MnV₂Se₄S₂ (R3m) | r²SCAN+rVV10 | 3p-projected electron count per S site in the occupied bands 4.5 | barycentre of the filled part of the S 3p band referenced to the Fermi energy -3.75 eV
C28H34N8O4Se2 (P-1) | r²SCAN+rVV10 | 2p-projected electron count per C site in the occupied bands 2.6 | band center ε_2p − E_VBM of occupied C states -5.19 eV | 1s-projected electron count per H site in the occupied bands 0.7 | band center ε_1s − E_VBM of occupied H states -5.23 eV | 2p-projected electron count per O site in the occupied bands 4.6 | band center ε_2p − E_VBM of occupied O states -3.53 eV